First-principles data

When monoclinic Hg3Cd4O6(OH)Cl (space group P2/m) is calculated with HSE06 hybrid DFT, the computed VBM–CBM gap is 2.2 eV.
We ran HSE06 hybrid DFT on orthorhombic K2Sr4Ti5O14Cl2 (space group Fmm2) and found that its computed VBM–CBM gap is 3.4 eV.